Calculated properties

The (100) surface of Ta3Ge2 (space group P4/mbm) (13.6 Å film) was studied in r2SCAN, where its surface energy equals 2.13 J m-2.